Computed values

r2SCAN+rVV10 gives MgCp2 adsorbed on dried amorphous SiO2, with strained, exposed Si and 1.4 free OH per nm² (coverage 0.69 per nm², reacted: split into MgC5H5 (on O) and C5H5 (on Si), 5 Mg-C bonds opened) (remark: this method missed its lab check; one small patch, and a learned potential made the glass; the surface is metastable, as it has a lower form; other products may be lower) an energy of reactive adsorption from the gas phase, negative for exothermic adsorption of -2.38 eV.
rev-vdW-DF2//r2SCAN+rVV10 predicts that RuO$_{4}$ on CH$_{3}$-terminated Si(111), all top-layer Si dangling bonds capped by CH$_{3}$ (coverage 0.87 per nm², reacted: split into RuOH (with H from the surface, on C) and 3 × O (on Si), 3 Ru-O bonds opened) (remark: not checked against measurements; other products may be lower) has an energy of reactive adsorption from the gas phase, negative for exothermic adsorption of -3.45 eV.